DFT results

Formula, Symmetry, System, Functional, IP from the functional used for the slab [eV], Electron affinity χ at the slab's level of theory [eV]
Ba₂CdO₆Te(110), Fm3̄m, against: water, r²SCAN+rVV10, 6.40, 4.46